We ran GGA-PBEsol on a (11-20) film of Mo2C (about 10 Å thick, with Cr for the outermost Mo) and found that its D(E) averaged from about 0.2 eV below to about 0.2 eV above EF is 0.779 states/eV per atom, its near-EF spin polarization is 22.12 % and its maximum spin magnetic moment on a single atom is 1.515 μ_B.

We ran r2SCAN meta-GGA on the (010) surface of iridium zinc germanide Ir6Zn5Ge (Cmmm) (19.1 Å thick film) and found that its D(E) averaged from about 0.2 eV below to about 0.2 eV above EF is 0.403 states/eV per atom.

We ran DFT-LDA on the (10-11) surface of MnPt2Sn4 (R-3m) (11.1 Å film) and found that its D(E) averaged from about 0.2 eV below to about 0.2 eV above EF is 0.488 states/eV per atom and its maximum spin magnetic moment on a single atom is 3.918 μ_B.

We ran r2SCAN meta-GGA on the intermetallic Sr3Pd2Sn3 (010) surface (C2/m) (11.7 Å thick film) and found that its D(E) averaged from about 0.2 eV below to about 0.2 eV above EF is 0.590 states/eV per atom.

We ran HISS on the intermetallic Zr3Ir2PdAl3 (10-10) surface (P-62m) (6.2 Å thick film) and found that its D(E) averaged from about 0.2 eV below to about 0.2 eV above EF is 0.684 states/eV per atom.

When Pd2ZnIn (Fm-3m) is calculated with HSE06 hybrid DFT, the D(E) averaged from about 0.2 eV below to about 0.2 eV above EF is 0.294 states/eV per atom and the avg. Fermi velocity vF is 12.15 10⁵ m/s.

When Sr2GaSbP (P21/m) is calculated with GGA-PBEsol, the D(E) averaged from about 0.2 eV below to about 0.2 eV above EF is 0.366 states/eV per atom.

When the (010) surface of Sc4AuSe3 (P2/c) (7.7 Å film) is calculated with GGA-PBEsol, the D(E) averaged from about 0.2 eV below to about 0.2 eV above EF is 1.004 states/eV per atom.

When CoAg2Cu3 (P-3m1) is calculated with HSE06 hybrid DFT (remark: doubtful: the cells may be in different spin or electronic states, so their differences needn't come from the stated change), the D(E) averaged from about 0.2 eV below to about 0.2 eV above EF is 0.255 states/eV per atom, the near-EF spin polarization is -12.75 % and the maximum spin magnetic moment on a single atom is 1.898 μ_B.

When the Sc4AsSe3 (100) surface (I4/mmm) (5.4 Å thick film) is calculated with vdW-DF2 (remark: doubtful), the D(E) averaged from about 0.2 eV below to about 0.2 eV above EF is 0.633 states/eV per atom.

When the intermetallic La3Ni7Cu2 (100) surface (C2/m) (4.1 Å thick film) is calculated with r2SCAN meta-GGA (remark: doubtful: the average over energy may be far from the value at the Fermi level itself, and can even change the other way), the D(E) averaged from about 0.2 eV below to about 0.2 eV above EF is 0.795 states/eV per atom.

We ran DFT-LDA on intermetallic LaRhPdGa2 (P4/nmm) and found that its D(E) averaged from about 0.2 eV below to about 0.2 eV above EF is 0.551 states/eV per atom.